DFT results

The reaction S-S + H2O → S-OH + H-S of one molecule with one S-S bond in GeS2 glass (at one 2.06 Å bond picked for a low transition state, with the attacked S bonded to 1 S and 1 Ge, and the leaving S to 1 S and 1 Ge at an angle of 106° to the bond, with the molecule beside it, before it reacts) was studied in r2SCAN+rVV10 (remark: a learned potential made the glass), where its attacked-S Bader charge equals -0.32 e, its Bader effective charge of the departing S atom equals -0.32 e, its net Bader charge on the reacting molecule's O equals -1.26 e and its AIM charge on the hydrogen atom being transferred equals 0.61 e.